Computed values

cubic GaP (100)/tetragonal Zn3P2 (001) by r2SCAN+rVV10 → work of separation 1.48 J/m², shortest distance across 2.22 Å, interface dipole 1.28 eV
SrSnO3/Ba0.5Pb0.5Hf0.75Sn0.25O3, pseudomorphic on Ba0.5Pb0.5Hf0.75Sn0.25O3(001) by a dielectric-dependent hybrid with spin–orbit coupling → hole barrier from the first layer into the second -0.788 eV, calculated first layer's gap 3.918 eV, calculated second layer's gap 4.521 eV
tetragonal NbAs (103)/orthorhombic Zr2Se (100) by r2SCAN+rVV10 → work of separation 2.17 J/m², shortest distance across 2.46 Å, contact potential 1.02 eV
Cl in an interstitial position at the interface of a C54-phase TiSi2(111) film with Si(001), areal density 0.56 × 10¹⁴ cm⁻² by r²SCAN (remark: another sort of site lies lower; an idealized interface; this method failed its lab check) → segregation energy (from the interior of Si) -2.31 eV, segregation energy (from the interior of C54-TiSi2) -4.11 eV, shift of the electron barrier (doped less clean) 0.00 eV
CdS1−xTex (x = 0.1875)/Cd0.625Mg0.375S0.3125Se0.6875, pseudomorphic on CdS0.8125Te0.1875(001) by HSE06 with spin–orbit coupling → electron barrier from the first layer into the second 0.297 eV, hole barrier from the first layer into the second 0.406 eV, calculated first layer's gap 1.533 eV, calculated second layer's gap 2.236 eV
ZrO2 with a Zr3Ga metal gate by r²SCAN (remark: a learned potential made the glass; this method failed a lab check: effective work function on HfO₂) → effective work function 3.821 eV
La replacing Si at the interface between Si(001) and SiO2, dimer interface model, areal density 0.42 × 10¹⁴ cm⁻² by r²SCAN (remark: includes band bending; an idealized interface; this method failed its lab check) → potential step from the dopant (rise of SiO2's bands against Si's) -0.22 eV
ScSi/Si (001) Schottky junction, with interfacial Pt by r²SCAN → interface energy 0.59 J/m²
F-43m BAs(110) on P-43m Cu3TaSe4(110) by r2SCAN+rVV10 → shortest distance across 2.06 Å
P42/mnm RuO2(110) on I-42m Cu2CdGeTe4(001) by r2SCAN+rVV10 → shortest distance across 1.90 Å, interface dipole 1.04 eV
orthorhombic HfSi2 (010)/tetragonal SnO (001) by r2SCAN+rVV10 with HSE06 band edges (remark: this method failed a lab check: a barrier's change between two metals on one substrate) → electron barrier -0.28 eV, hole barrier 0.52 eV
cubic In2O3 (110)/orthorhombic BaI2 (101) by r2SCAN+rVV10 with HSE06 band edges → valence offset (film less substrate) -1.30 eV, conduction offset (film less substrate) -2.59 eV
1L-MoS2/Y0.9La0.1O0.91N0.39 interface by r²SCAN (remark: a learned potential made the glass; this method failed its lab check) → insulator density 5.020 g/cm³, insulator's optical permittivity 4.657
1T'-MoTe2 (001)/cubic AlP (110) by r2SCAN+rVV10 → shortest distance across 3.52 Å, interface dipole -0.12 eV
orthorhombic SrBi2Ta2O9 (100)/tetragonal ZnSiAs2 (100) by r2SCAN+rVV10 with HSE06 band edges → valence offset (film less substrate) -2.20 eV, conduction offset (film less substrate) -0.16 eV
cubic LuMg (100)/cubic SrS (100) by r2SCAN+rVV10 (remark: this method failed a lab check: work of separation) → work of separation 0.89 J/m²